Q: What does r2SCAN-D4//ωB97X-D3(BJ) give for the gas-phase dissociation MoCl(NMe2) → Mo(NMe2) + Cl (remark: not checked against measurements)?
A: The bond dissociation energy at 0 K is 4.61 eV.

Task: estimate the transition-state theory on optB88-vdW//r2SCAN+rVV10 result for the reaction [C2H5O]* + Mo(NtBu)2(NMe2)2 → NMe2* + [C2H5O]Mo(NtBu)2(NMe2) (Mo(NtBu)2(NMe2)2 = bis(tert-butylimido)bis(dimethylamido)molybdenum) at a full inhibitor layer of ethanol (bound by EtOH + OH* → C2H5O* + H2O; 5.4 per nm²) on amorphous Al2O3 film surface with an areal OH density of 7.2/nm² (1.11 nm² cell, gas at 10 Pa) (remark: not checked against measurements; from a constrained structure, not a true saddle; one patch of a glass that a learned potential made; the constraint may raise the top; the products lie above the transition state; the slab has a lower form; with estimated vibrations).
Answer: log10 of the reactive uptake coefficient at 250 °C -17.4

Task: estimate the ωB97X-D3(BJ) result for gaseous MnI(CO)4⁻ (doublet, anion of: tetracarbonyliodomanganese).
Answer: ZPVE 0.938 eV

Task: estimate the r2SCAN-D4//ωB97X-D3(BJ) result for the gas-phase dissociative ionization e⁻ + CHFI → CHI⁺ + F + 2 e⁻ (remark: not checked against measurements).
Answer: minimum energy thermochemically required for the reaction at 0 K 13.51 eV

Task: estimate the r2SCAN + Boltzmann transport with a constant mean free path result for Cr3Si-type RhNb3 (r2SCAN structure) (remark: not checked against measurements).
Answer: transverse Lorentz-force magnetoresistance Δρ/ρ (mean over three axes, B × MFP = 100 T nm) 1.7 %, transverse Lorentz-force magnetoresistance Δρ/ρ (mean over three axes, B × MFP = 1000 T nm) 29 %, orbital contribution to the longitudinal magnetoresistance at Bλ = 100 T nm, averaged over x, y and z 0.89 % and orbital contribution to the longitudinal magnetoresistance at Bλ = 1000 T nm, averaged over x, y and z 7.7 %

Task: estimate the transition-state theory on r2SCAN+rVV10 result for the reaction [C2H3O2]* + Ru(tmm)(CO)3 → [C2H3O2]Ru(tmm)(CO)2* + CO (Ru(tmm)(CO)3 = tricarbonyl(trimethylenemethane)ruthenium) at a full inhibitor layer of acetic acid (bound by AcOH + OH* → C2H3O2* + H2O; 3.9 per nm²), less one molecule per cell, on amorphous Ta2O5 with 4.7 OH per nm² (1.27 nm² cell, gas at 10 Pa) (remark: not checked against measurements; from a constrained structure, not a true saddle; one patch of a glass that a learned potential made; the slab has a lower form; with estimated vibrations).
Answer: Arrhenius activation energy for reaction from the adsorbed state (250 °C) 1.85 eV, log10 of the attempt frequency for reaction from the adsorbed state in s⁻¹ at 250 °C 12.7, lg(k/s⁻¹) for the reaction starting from the adsorbed state, 250 °C -5.1, log10(k_rev/s⁻¹) at 250 °C 9.4 and log10 of the reactive uptake coefficient at 250 °C -12.7

Q: What does RPBE give for a Ni dopant on a Cu site in AlCu (#12) (the 2a Cu site, cell with β = 125°) (remark: not checked against measurements)?
A: The formation energy above that of the most favorable Ni site, at the Cu-rich extreme where the formation energy of a native defect falls to zero is 0.13 eV, the formation energy above that of the most favorable Ni site, at the Al-rich extreme where the formation energy of a native defect falls to zero is 0.13 eV and the defect formation energy relative to the lowest-energy Ni site, with chemical potentials halfway between their extremes is 0.13 eV.

Q: What does DFT (r2SCAN) give for O_i in amorphous InGaZnO4 with a low mass density of 4.75 g/cm³ (at a site where it rests at charge 0 as a peroxide ion, with O bonded to Ga at 1.84 Å, and O bonded to Zn at 1.90 Å, In at 2.18 Å, Fermi level at the conduction band minimum, against ½O2) (remark: a learned potential made the glass; not checked against measurements, and a related check on crystals missed; a single hole may be bound too weakly; one site in one model)?
A: The formation energy at charge -1 is -0.03 eV.

Q: What does hybrid DFT (HSE06) give for a near-interface Si dangling-bond defect backed by one Si and two O in SiO2 on Si(111) (1.4 Å into the amorphous SiO2 from interface 1, total charge 0, reaction: Si• + NH3 → Si-NH2 + H) (remark: one path at one site in one model; the released atom ends up bonded, not free; an end point may not be fully relaxed; more than one step, with one saddle converged; not checked against measurements)?
A: The TS energy referenced to the separated reactants, neutral dangling bond and gas-phase NH3 is 0.38 eV.

Q: What does DFT-PBEsol give for a stack of monoclinic HfO2(010) between TiN(001) electrodes with 3.7 more O per nm² (interface 1) (remark: one small model of the interface; the same calculation in HSE06 failed its lab check)?
A: The barrier for electron emission from the metal Fermi level to the oxide conduction band edge is 1.47 eV.

Task: estimate the PBE0-D3(BJ)//ωB97X-D3(BJ) result for the gas-phase ion-pair formation e⁻ + SnCl(OH) → Sn(OH)⁺ + Cl⁻ + e⁻ (remark: not checked against measurements).
Answer: minimum energy thermochemically required for the reaction at 0 K 7.36 eV

Q: What does ωB97M-V//ωB97X-D3(BJ) give for gaseous ScCl2(SH) (name: dichloro(sulfanyl)scandium)?
A: The Sc 3d component of the MO hosting the attached electron after geometry relaxation of the anion is 59 %, the Sc 4s component of the MO hosting the attached electron after geometry relaxation of the anion is 24 %, the fraction of the relaxed anion's excess-electron orbital outside the occupied free-atom shells is 17 % and the RMS radius of the excess-electron orbital in the relaxed anion is 1.6 Å.